DFT results

Compound; Space group; Theory; Result
Rb4RhO4; C2/m; HSE; minimum optical phonon frequency ω_min at the Γ point (imaginary modes negative) 71.10 cm⁻¹
RuPb intermetallic; Pm-3m; r²SCAN; calculated Eg 0.00 eV